V_Te⁰ (site 7 of 8) in Ge2BiSb3Te8 in Cm (42-atom cell, from the pure elements) was studied in DFT (r2SCAN) (remark: doubtful: it includes the strain energy of another functional's geometry), where its defect formation energy equals 1.4 eV.
S_Se⁰ (site 1 of 2) in Zn5CdS4Se2 in Pm (24-atom cell, from the pure elements) was studied in LAK (remark: doubtful: it includes the strain energy of another functional's geometry), where its defect formation energy equals -0.4 eV.
V_Ni⁰ (5-fold site) in Ga4Ni3MnY2 in P-4m2 (30-atom cell, from the pure elements) was studied in MACE-MPA-0 (machine-learned potential), where its defect formation energy equals 0.9 eV.
V_Mn⁰ in NiMnCaP2 in I-4m2 (25-atom cell, from the pure elements) was studied in hybrid DFT (HSE06) (remark: doubtful: it includes the strain energy of another functional's geometry), where its defect formation energy equals -0.7 eV.
Within DFT (PBEsol), a neutral Ti-on-Ta antisite in TiTaC in P3m1 (27-atom cell, from the pure elements) is found to have a defect formation energy of 0.0 eV.
Within r²SCAN-L, Cu_Al⁰ in Heusler AlCu2Sc (32-atom cell, from the pure elements) (remark: doubtful: it includes the strain energy of another functional's geometry) is found to have a defect formation energy of 1.3 eV.
V_Ta⁰ in Ir2MoTa in P4/mmm (32-atom cell, from the pure elements) was studied in vdW-DF2, where its defect formation energy equals 3.3 eV.
Within OFR2, V_Cu⁰ (12-fold site) in Cu2Si in P-62m (27-atom cell, Si-rich) (remark: doubtful: it includes the strain energy of another functional's geometry) is found to have a defect formation energy of 0.2 eV.
A neutral Cd vacancy (site 1 of 4) in Cd4ZnTe5 in Cm (30-atom cell, from the pure elements) was studied in r²SCAN+D3(BJ) (remark: doubtful), where its defect formation energy equals 2.8 eV.
V_W⁰ (site 2 of 2) in MoTiW2Te8 in P3m1 (36-atom cell, from the pure elements) was studied in r²SCAN+rVV10, where its defect formation energy equals 3.2 eV.
Within TM, V_Ru⁰ in Ru2GeSn in P4/mmm (32-atom cell, from the pure elements) (remark: doubtful: it includes the strain energy of another functional's geometry) is found to have a defect formation energy of 1.3 eV.
Within PET-MAD-S 1.6 (machine-learned potential), V_P⁰ (site 3 of 4) in AlGa2NP2 in Cm (36-atom cell, from the pure elements) is found to have a defect formation energy of 1.5 eV.